| Compound | Space group | System | Method | Theoretical E<sub>g</sub> [eV] |
|---|---|---|---|---|
| Ti<sub>2</sub>MnTe<sub>6</sub> | No. 12 | free-standing 2D crystal, 1 layer | TM | 0.00 |